Calculated properties

Zn8GaAl6 [P-3] / r²SCAN / formation energy: 0.1 eV/atom